DFT results

1. intermetallic Y3Zn4Al2 (C2/m): r²SCAN elastic stiffness constant C46 -2.6 GPa